[optB88-vdW//r2SCAN+rVV10] amorphous SiO2 film surface with an areal OH density of 4.1/nm², (1,3-cyclohexadiene)(p-cymene)ruthenium adsorbed on a full inhibitor layer of (dimethylamino)trimethylsilane (bound by SiMe3(NMe2) + H* → SiC3H9* + C2H7N; 2.8 per nm²), slab cell with a surface area of 1.45 nm² (remark: not checked against measurements; one patch of a glass that a learned potential made; the slab has a lower form): E_ads of the molecule (negative = bound) = -0.99 eV
[optB88-vdW//r2SCAN+rVV10] bare Ru(0001), AlCl3 adsorbed on a full inhibitor layer of butanethiol (bound by BuSH → C4H9S* + ½ H2; 5.7 per nm²), 1.57 nm² cell (remark: not checked against measurements): E_ads of the molecule (negative = bound) = -0.53 eV